Calculated properties

rutile tin(IV) oxide, Fe(i) defect, charge +2, 4 unpaired electrons / r²SCAN / smallest eigenvalue of the on-site force-constant matrix of Fe: 6.5 eV/Å² / intermediate principal on-site spring constant k_mid of iron: 11.3 eV/Å² / on-site spring constant k_max of iron in the direction of greatest stiffness: 30.2 eV/Å²